DFT results

Crystal  Space group  System  Functional  Remark  Result
reaction Ru(CH3C(CH2)CHC(CH2)CH2)(EtCp)* → Ru(EtCp)* + CH3C(CH2)CHC(CH2)CH2* on Ru(10-15)  -  -  RPBE//rev-vdW-DF2  -  forward barrier Ea,fwd, referenced to the adsorbed reactant 0.15 eV
ISF in Zn0.5Cd0.5Se (zinc blende, random alloy, (111) fault plane)  -  without solute segregation  r2SCAN  this method missed its lab check  fault energy γ 5.5 mJ/m²
TaNi3  Pmmn  r2SCAN structure, axes a < c < b  PBEsol  -  ρ₀λ product along a (constant mean free path approximation) 11.8 ×10⁻¹⁶ Ω m²; ρλ along the b axis at constant λ 10.1 ×10⁻¹⁶ Ω m²; c-axis ρ₀λ figure of merit in the constant-mean-free-path approximation 23.9 ×10⁻¹⁶ Ω m²; resistivity scaling figure of merit ρλ (constant-λ approximation, from orientation-averaged σ) 13.3 ×10⁻¹⁶ Ω m²
free pair of neutral titanium and strontium atoms  -  lowest-lying state found, central collision (b = 0), energy in the centre-of-mass frame  scalar-relativistic PBE0  not checked against measurements  apsis of the collision at 1 eV 2.214 Å; apsis of the collision at 3 eV 1.938 Å; apsis of the collision at 10 eV 1.629 Å; apsis of the collision at 30 eV 1.355 Å; apsis of the collision at 100 eV 1.061 Å; apsis of the collision at 300 eV 0.813 Å
oxygen vacancy with adjacent nitrogen substitution (2 N for 2 O) close to the interface of amorphous SiO2 on amorphous InGaZnO4 (model 2)  -  distance from interface 2 into the amorphous InGaZnO4: 1.3 Å  HSE06  one site in one model; the defect moves or rebonds away from this site; this method missed its lab check  one third of the trace of the 14N hyperfine tensor A, atom with the most spin, charge state +3 23.9 MHz
amorphous HfO2 with 6.7 OH per nm²  -  reaction [C2H3O2]* + HfCp2Cl2 → Cl* + [C2H3O2]Hf(C5H5)2Cl* (HfCp2Cl2 = dichlorobis(cyclopentadienyl)hafnium) at a full inhibitor layer of acetic acid (bound by AcOH + OH* → C2H3O2* + H2O; 6.7 per nm²), less one molecule per cell,, 1.19 nm² cell, gas at 10 Pa  transition-state theory on HSE06-D3(BJ)//r2SCAN+rVV10  not checked against measurements; an unconfirmed saddle; one patch of a glass that a learned potential made; with estimated vibrations  log10(k/s⁻¹) from the adsorbed state at 250 °C 0.3
loss of one H atom from adsorbed CH3C(CH3)N to the Ni/Si-terminated NiSi(111) surface, leaving CH3C(CH2)N* and H*  -  -  harmonic transition-state theory on r2SCAN+rVV10//rev-vdW-DF2  the same calculation in rev-vdW-DF2 missed its lab check on barriers  lg(k_fwd/s⁻¹) at 200 °C 4.5; lg(k_fwd/s⁻¹) at 300 °C 6.1; lg(k_fwd/s⁻¹) at 400 °C 7.2; log10 kb (s⁻¹ per site, unit coverages) at 300 °C 0.0
the second transition state in the aqueous cleavage of the Si-N bond of Si(OH)3-NHSiH3 (a cluster model of silicon nitride) by water (helped by ethylenediamine)  -  3 further explicit waters, etchant at 1 mol/L, associative path; at this point: H transfer  ωB97M-V/SMD//B3LYP-D4  -  Si-N Wiberg bond order (bond to the leaving group) 0.48; IAO atomic charge at the Si centre 1.82 e; leaving-nitrogen IAO charge -1.06 e
a free-standing (010) film of 6 cation layers cut from monoclinic (P21/c) Hf0.5Zr0.5O2  -  Hf and Zr in alternate planes, in-plane lattice relaxed, with areas as cut, bare  r2SCAN on r2SCAN+rVV10 geometries  not checked against measurements  E_surf (mean of both faces) 1.43 J m-2; relative energy ΔE referenced to monoclinic P21/c bulk 394.9 meV per cation; abs(E_vac(top face) − E_vac(bottom face)) 0.03 eV
bare CoSi2(111), ending in a Si-Co-Si trilayer  -  Cl atom (bonded to Mo, and to Si of the surface) of intact adsorbed MoO2Cl2, coverage 0.91 per nm²  PBEsol ΔSCF on r2SCAN+rVV10 geometries  not checked against measurements; partly dissociated, with a bond stretched by over 18%  Cl 2p3/2 binding energy plus the adsorbate-free surface's work function minus the 2p3/2 binding energy of Cl bonded to Mo in gaseous MoO2Cl2 -2.90 eV
gaseous Si2F6  -  name: hexafluorodisilane  ωB97X-D3(BJ)  -  r(Si–F) 1.580 Å; interatomic distance d(Si-Si) 2.320 Å
a shorted capacitor of monoclinic (P21/c) ZrO2 (001) between Ru(0001) electrodes  -  8 cation planes thick, clamped to the polar phase's lattice, twofold axis a along the polar phase's long axis, hcp Ru strained to fit the film, abrupt single-domain model  PBEsol with a finer k-mesh on r2SCAN+rVV10 geometries  not checked against measurements; the electrode is strained by up to 5.5%  E − E_polar for the same capacitor stack -41 meV per formula unit